Simulation summary

We ran r²SCAN+rVV10 on tetragonal Ti2Pt (I4/mmm) and found that its electronic density of states near the Fermi level (within about 0.4 eV) is 0.635 states/eV per atom. We ran hybrid DFT (HSE06) on cubic Mn4CuS8 (0 0 1) (F-43m) (13.8 Å slab) (remark: not the ground state) and found that its electronic density of states near the Fermi level (within about 0.2 eV) is 0.189 states/eV per atom, its spin polarisation near the Fermi level is 100 % and its maximum site-projected spin moment is 3.796 μB. When a Zn-for-Co substitution (ZnCo) (site 4 of 5) in hexagonal RhCo4 (P-6m2) (12.5% Zn-doped) is calculated with DFT (r2SCAN), the electronic density of states near the Fermi level (within about 0.4 eV) is 0.708 states/eV per atom, the spin polarisation near the Fermi level is -49.35 %, the total spin moment per cell is 14.15 μB and the maximum site-projected spin moment is 2.100 μB. We ran MACE-MPA-0 (machine-learned potential) on rhombohedral Co2Cu5 (R-3m) and found that its lowest Γ-point phonon frequency excluding acoustic modes (imaginary reported as negative) is 48.51 1/cm. When a Bi-for-Ti substitution (BiTi) in cubic Ti3Sn (Pm-3m) (1-in-24 replacement) is calculated with rVV10 (remark: doubtful: it includes the strain energy of another functional's geometry), the energy of substitution is 1.1 eV. When a neutral La vacancy in La2PdNi3As4 (P-4m2) (30-atom cell) is calculated with HISS, the electronic density of states near the Fermi level (within about 0.4 eV) is 0.394 states/eV per atom. When a neutral Mo-on-Ta antisite (site 2 of 3) in Ta3MoS7Se (R3m) (36-atom cell, from the pure elements) is calculated with PET-MAD-S 1.6 (machine-learned potential) (remark: doubtful: it includes the strain energy of another functional's geometry), the energy of formation is 0.5 eV. When tetragonal CuZrP2 (1 0 0) (P4/nmm) (3.6 Å slab) is calculated with hybrid DFT (HSE06) (remark: doubtful), the electronic density of states near the Fermi level (within about 0.2 eV) is 0.381 states/eV per atom. We ran PET-OMat-S (machine-learned potential) on a neutral missing Ni atom (VNi) in monoclinic Rh3NiB2 (C2/m) (36-atom cell, μi = μi(pure element)) and found that its energy of formation is 0.7 eV. When hexagonal BaTaSe3 (P63/mmc) is calculated with DFT (r2SCAN), the formation energy is -1.5 eV atom⁻¹. We ran TPSS on Nb2Au (Fmmm) and found that its electronic density of states near the Fermi level (within about 0.4 eV) is 0.673 states/eV per atom. When Co substituting for Cu in NiCu2Sn4 (R-3m) (1 in 8) is calculated with DFT (r2SCAN), the electronic density of states near the Fermi level (within about 0.4 eV) is 0.400 states/eV per atom. When a Sc-for-Nb substitution (ScNb) (site 4 of 4) in cubic Nb15Rh (Pm-3m) (1-in-30 replacement) is calculated with DFT (r2SCAN), the energy of substitution is 0.6 eV. We ran r²SCAN+SOC on a neutral Ga vacancy (5-fold site) in Sr2Pt4Ga3As (C222) (30-atom cell) and found that its electronic density of states near the Fermi level (within about 0.4 eV) is 0.341 states/eV per atom. When tetragonal Pb2SSe (1 0 1) (P4/nmm) (12.3 Å slab) is calculated with hybrid DFT (HSE06), the IP is 4.9 eV. When a neutral missing Ni atom (VNi) in tetragonal TaNbCo5Ni (P4/mmm) (calculated in a cell of 32 atoms) is calculated with hybrid DFT (HSE06), the electronic density of states near the Fermi level (within about 0.4 eV) is 0.390 states/eV per atom. We ran hybrid DFT (HSE06) on a Na-for-Ca substitution (NaCa) in tetragonal Ca2Pd3AuAl4 (P-4m2) (1-in-8 replacement) (remark: doubtful: it includes the strain energy of another functional's geometry) and found that its energy of substitution is 1.4 eV. We ran hybrid DFT (HSE06) on tetragonal SrZn11 (I41/amd) and found that its formation energy is -0.2 eV atom⁻¹. We ran DFT (r2SCAN) on trigonal Li14MnCuO9 (P3) and found that its electronic density of states near the Fermi level (within about 0.4 eV) is 0.290 states/eV per atom, its spin polarisation near the Fermi level is -5.81 % and its maximum site-projected spin moment is 3.601 μB. When tetragonal ScCo2Sn (P4/mmm) is calculated with WC, the magnetic moment is 0.2 μB/atom. As measured, ScCo2Sn (Fm-3m) has a saturation moment per atom of 0.255 μB (at 4.2 or 5 K). We ran hybrid DFT (HSE06) on the (100) surface of GaAl2As3 (Pmn21) (12.1 Å film) and found that its calculated lowest direct bandgap is 1.952 eV. We ran PET-MAD-S 1.6 (machine-learned potential) on an In-for-Sn substitution (InSn) (site 3 of 4) in monoclinic La3Ru2Sn7 (P2/m) (1-in-14 replacement) and found that its energy of substitution is 0.1 eV. When Ta2NbSe6H3 (Cm) is calculated with r²SCAN+rVV10 (remark: doubtful: it includes the strain energy of another functional's geometry), the enthalpy of mixing ΔH_mix from the R3m end members TaSe2H and NbSe2H is -0.632 meV per atom. We ran DFT (r2SCAN) on a neutral missing In atom (VIn) in tetragonal MgCuIn4 (I4/mcm) (24-atom cell, μi = μi(pure element)) and found that its energy of formation is 0.6 eV.